{"formula": "TiCo2CuAlGa", "sg": "Pmc21", "case": "2 + 2 superlattice", "xc": "PBEsol", "density of states within about 0.4 eV of the Fermi level [states/eV per atom]": 0.580}
{"formula": "ordered Ta0.5Nb0.5S2", "sg": "P-6m2", "case": "1 + 1 superlattice", "xc": "rSCAN", "density of states within about 0.4 eV of the Fermi level [states/eV per atom]": 0.653}
{"formula": "Ru2NiAl", "sg": "Fm-3m", "xc": "TM", "density of states within about 0.4 eV of the Fermi level [states/eV per atom]": 1.015}
{"formula": "IrIn2Sn2", "sg": "P4/nbm", "case": "2 + 2 superlattice", "xc": "r2SCAN", "density of states within about 0.4 eV of the Fermi level [states/eV per atom]": 0.426}
{"formula": "NbMoRu2Co2", "sg": "P-3m1", "case": "2 + 2 superlattice", "xc": "r2SCAN", "remark": "doubtful: the average over energy may be far from the value at the Fermi level itself, and can even change the other way", "density of states within about 0.4 eV of the Fermi level [states/eV per atom]": 0.655}
{"formula": "WHfS4", "sg": "Cmm2", "xc": "r2SCAN+rVV10", "density of states within about 0.4 eV of the Fermi level [states/eV per atom]": 0.486}
{"formula": "Ca2LiCdGa6", "sg": "P-4m2", "case": "1 + 1 superlattice", "xc": "revTPSS", "density of states within about 0.4 eV of the Fermi level [states/eV per atom]": 0.312}
{"formula": "Ta6RhSb", "sg": "P-4m2", "case": "2 + 2 superlattice", "xc": "r2SCAN+SOC", "density of states within about 0.4 eV of the Fermi level [states/eV per atom]": 0.681}
{"formula": "ordered Hf2OsAl1.5In1.5", "sg": "P-3m1", "case": "2 + 2 superlattice", "xc": "r2SCAN", "density of states within about 0.4 eV of the Fermi level [states/eV per atom]": 0.591}
{"formula": "HfZrTiRuN4", "sg": "P2/m", "case": "1 + 1 superlattice", "xc": "SCAN", "density of states within about 0.4 eV of the Fermi level [states/eV per atom]": 0.547}
{"formula": "MgLaCu2", "sg": "P63/mmc", "xc": "PBEsol", "density of states within about 0.4 eV of the Fermi level [states/eV per atom]": 0.690}
{"formula": "Cu2PdAuSn2", "sg": "P4/nmm", "case": "2 + 2 superlattice", "xc": "HSE06", "density of states within about 0.4 eV of the Fermi level [states/eV per atom]": 0.272}